{"formula": "H2LaScSi2", "sg": "Amm2", "xc": "DFT-r2SCAN", "bulk resistivity at room temperature [uOhm cm]": 27.1}
{"formula": "Cu5Al", "sg": "P-62m", "xc": "DFT-PBEsol", "bulk resistivity at room temperature [uOhm cm]": 3.5}
{"formula": "NiPd2Zr", "sg": "P4/mmm", "xc": "DFT-r2SCAN", "bulk resistivity at room temperature [uOhm cm]": 21.6}
{"formula": "AlCHfTa", "sg": "P-6m2", "xc": "DFT-PBEsol", "bulk resistivity at room temperature [uOhm cm]": 25.8}